Calculated properties

Crystal	Space group	Theory	Result
tetragonal cesium calcium hydride Cs3Ca2H7	I4/mmm	DFT-r2SCAN	DOS effective mass md* of the conduction band 2.2 mₑ; electron effective density of states (Nc) at 300 K 8.1e+19 per cm³; energy difference between the first and second conduction bands 0.47 eV; hole effective mass mp* 1.6 mₑ; DOS effective mass m*_DOS (holes) 3.4 mₑ; hole effective density of states (Nv) at 300 K 1.6e+20 per cm³
Ti4MoTe4	I4/m	DFT-r2SCAN	free-carrier plasma frequency 0.80 eV; root mean square (RMS) electron velocity on the Fermi surface 1.65 ×10⁵ m/s; resistivity–mean free path product (ρλ) 133 ×10⁻¹⁶ Ω m²; minimum plasma frequency 0.73 eV; Drude plasma energy (maximum over directions) 0.84 eV; ρλ along the most favorable axis 127 ×10⁻¹⁶ Ω m²
orthorhombic palladium scandium sulfide PdSc6S4	Cmcm	DFT-r2SCAN	formation enthalpy -1.72 eV atom⁻¹
monoclinic lead ruthenium fluoride PbRuF5	C2/c	DFT-r2SCAN	Ru spin moment magnitude (with SOC) 0.64 μ_B
orthorhombic barium tantalum oxide Ba2Ta2O7	Imma	DFT-r2SCAN	E_above_hull 52 meV/atom; cohesive energy 6.88 eV atom⁻¹; ρ 7.62 g/cm3; formation energy E_f calculated with spin–orbit coupling (SOC) -3.252 eV atom⁻¹
hexagonal intermetallic HfZr6Ti2	P6/mmm	DFT-r2SCAN	Fermi-level DOS including spin-orbit effects 0.89 per eV per atom; atomization energy per atom with SOC 5.39 eV atom⁻¹
NaAuIn2	Cmcm	DFT-r2SCAN	CIELAB lightness L* 82; a* value 2; CIELAB b* (+ yellow, − blue) 1; CIE 1976 a,b chroma 2
triclinic C10H8N4O2	P-1	r2SCAN+rVV10	Bader volume averaged over C sites 10.3 Å³; Bader volume averaged over H sites 6.1 Å³; Bader volume averaged over O sites 15.9 Å³; Bader volume averaged over N sites 11.9 Å³